Simulation summary

HSE06 on r2SCAN geometries run on amorphous InGaZnO4 (cooled at 3 K/ps), O atom (bonded to 1 In, 1 Ga and 1 Zn at 1.79 to 2.10 Å), defect-free, quenched sample 3 (remark: such values missed their lab check; a learned potential made the glass) finished: ¹⁷O NMR quadrupolar coupling parameter C_Q = 4.94 MHz